Computed values

## tetragonal MgNOSc (No. 123), [001] axis strained by +2.4%, remaining dimensions unchanged
r²SCAN results
strain energy: 5.956 meV per atom
uniaxial tensile stress (negative in compression): 7.536 GPa

## rhombohedral MgSe<sub>2</sub>Zn (No. 166), (0001) plane strained biaxially by +1%
r²SCAN results
strain energy: 1.780 meV per atom
mean in-plane stress σ<sub>∥</sub> (positive = tensile): 1.501 GPa